nitrogen-decorated oxygen vacancy close to the a-Al$_{2}$O$_{3}$/bixbyite-In$_{2}$O$_{3}$(001) interface, 5.2 Å into the amorphous Al2O3 from interface 1 by HISS (remark: one site in one model; one charge is only metastable; includes a wider rearrangement of the stack; the same calculation in HSE06 missed its lab check) → transition level above valence band of bixbyite In2O3 (+2/+1) 3.60 eV